Simulation summary

formula	case	theory	remark	result
non-crystalline InGaZnO₄	In atom (neighbours O at 2.07, 2.10, 2.17, 2.17 and 2.18 Å; nearest metal Ga at 3.02 Å; 4.96 Å from the defect) at an O vacancy holding one H (charge 0; as H on metal; the missing O was bonded to 3 In and 1 Zn; nearest metals Zn at 1.8 Å, In at 2.2 Å, In at 2.4 Å, In at 2.4 Å and Ga at 3.7 Å)	LAK on r2SCAN geometries	a learned potential made the glass; it may ionize in a larger cell; this form is never the stable one in HSE06	s-channel spin population in the atom's projector augmented-wave sphere 0.003 electrons; atomic p spin population (PAW sphere) 0.003 electrons; d-orbital spin population in the atom's PAW sphere 0.001 electrons
amorphous InGaO_x (In/Ga = 1/2)	O atom (neighbours Ga at 1.91 Å (which has 4 O), Ga at 1.92 Å (3 O), In at 2.24 Å (6 O); H at 2.28 Å; 1.93 Å from the defect) at an O vacancy with one H 3.7 Å away (charge 0; as H on metal; the missing O was bonded to 3 Ga; the metals nearest to the vacant site are Ga at 1.7 Å, In at 2.2 Å, In at 2.3 Å, In at 3.0 Å and Ga at 3.4 Å)	HSE06 on r2SCAN geometries	a learned potential made the glass; this form is never the stable one in HSE06	s-channel spin population in the atom's projector augmented-wave sphere 0.009 electrons; atomic p spin population (PAW sphere) 0.057 electrons
amorphous indium gallium zinc oxide with an atomic ratio of In:Ga:Zn = 1:3:6	Zn atom (neighbours O at 1.95, 1.97, 2.08 and 2.11 Å; nearest metal Zn at 2.77 Å; 2.52 Å from the defect) at an O vacancy holding one H (charge 0; as H on metal; the missing O was bonded to 1 Ga and 3 Zn; nearest metals Zn at 1.5 Å, Ga at 2.0 Å, Zn at 2.5 Å, Ga at 3.1 Å and Zn at 3.1 Å)	HSE06 on r2SCAN geometries	a learned potential made the glass; this form is never the stable one in HSE06	s-channel spin population in the atom's projector augmented-wave sphere 0.002 electrons; atomic p spin population (PAW sphere) 0.004 electrons; d-orbital spin population in the atom's PAW sphere 0.003 electrons
amorphous In-Ga-Zn oxide (In:Ga:Zn = 2:3:1)	O atom (neighbours Ga at 1.83 Å (which has 3 O), Ga at 1.88 Å (4 O), In at 2.47 Å (6 O); 3.23 Å from the defect) at an O vacancy (charge +1; the missing O was bonded to 1 In and 2 Ga; nearest metals Ga at 1.8 Å, In at 2.0 Å, Ga at 2.2 Å, Zn at 3.0 Å and In at 3.2 Å)	HSE06 on r2SCAN geometries	a learned potential made the glass; this form is never the stable one in HSE06	s-channel spin population in the atom's projector augmented-wave sphere 0.005 electrons; atomic p spin population (PAW sphere) 0.048 electrons